Calculated properties

DFT-PBEsol gives the (100) face of GeOZr3 [Cmcm] (3.5 Å film) a mean density of states in a window of roughly ±0.2 eV centred on E_F of 0.657 states/eV per atom.